SevenNet-l3i5 (machine-learned potential) gives the (101) surface of intermetallic Co₄PdAl₅ in P4/mmm, #123 (thickness t = 11.0 Å) a γ_surf of 2.07 J/m2.

DFT-r2SCAN gives a (001)-oriented film of intermetallic Au₃Ga₂Al (~10 Å slab cut parallel to the {001} planes of the tetragonal parent structure) (remark: doubtful) a density of electronic states g(E) within roughly 0.2 eV on either side of the Fermi level of 0.246 states/eV per atom.